Computed values

[PBE] LaBiAl2O6 [I-42m]: E_form = -2.69 eV per atom